Task: estimate the rSCAN result for rhombohedral Al5N2As2Sb [R3m].
Answer: density of states within about 0.2 eV of the Fermi energy 0.130 states/eV per atom

Task: estimate the HSEsol+SOC result for orthorhombic WAg2Ni [Pmmm].
Answer: density of states within about 0.2 eV of the Fermi energy 0.529 states/eV per atom and average v_F 4.009 10⁵ m/s

Task: estimate the PBEsol result for orthorhombic TaNb2 [Cmmm].
Answer: density of states within about 0.2 eV of the Fermi energy 1.442 states/eV per atom, G_Hill 46.59 GPa, Hill Young's modulus E_H 129.3 GPa, directionally averaged bare plasma frequency 8.234 eV, direction-averaged ρλ 4.463 10⁻¹⁶ Ω m² and Poisson's ratio from the Hill-averaged bulk and shear moduli 0.387

Task: estimate the r²SCAN result for tetragonal BeZnSnPbSb4 [I-4].
Answer: density of states within about 0.2 eV of the Fermi energy 0.073 states/eV per atom